DFT results

In₂O₃–SnO₂–MgO glass (49.3 mol% In₂O₃, 29.9 mol% SnO₂, 20.9 mol% MgO) was studied in r²SCAN with HSE06's shift (remark: a learned potential made the glass), where its refractive index at 633 nm equals 2.095.

amorphous In44Ga30Zr26 oxide was studied in r²SCAN+rVV10 (remark: a learned potential made the glass; this method failed its lab check; its conductivities tend to be low), where its Allen-Feldman thermal conductivity at 300 K equals 0.866 W/(m K) and its thermal diffusivity at 300 K equals 0.348 mm²/s.